{"formula": "CIF3", "sg": "Cmc21, orthorhombic", "case": "under biaxial strain of -0.75% in the (010) plane", "xc": "HSE06+D3", "computed minimum direct band gap [eV]": 4.686, "E_strain [meV per atom]": 0.409, "average in-plane stress (tensile positive) [GPa]": -0.076}
{"formula": "PbGe3SSe3", "sg": "Cm, monoclinic", "case": "under uniaxial strain of -2.25% in the [010] direction", "xc": "HISS", "computed minimum direct band gap [eV]": 1.115, "E_strain [meV per atom]": 1.951, "uniaxial normal stress (compression negative) [GPa]": -1.071}